Compound	Case	Theory	Remark	Result
fluorinated monoclinic HfO2(-111), with 18.3 F per nm²	N atom (bonded to 2 C and Ta; N-C 1.45 Å, N-Ta 2.04 Å) of intact adsorbed Ta(NMe2)5, coverage 0.76 per nm²	HSE06 ΔSCF on r2SCAN+rVV10 geometries	not checked against measurements; the surface is metastable, as it has a lower form; a bond of the surface opens	core-level N 1s binding-energy shift relative to N bonded to 2 C and Ta in gaseous Ta(NMe2)5, a mean over 5 such atoms 3.05 eV
In-Ga-Zn oxide (amorphous, 10:1:1 metal atomic ratio)	In atom (bonded to 5 O at 2.09 to 2.21 Å), melt-quench model no. 7, without defects	LAK on r2SCAN geometries	such values missed their lab check, which had only other elements; a learned potential made the glass; the sign means little, as η is near 1	¹¹⁵In quadrupolar coupling constant C_Q 79 MHz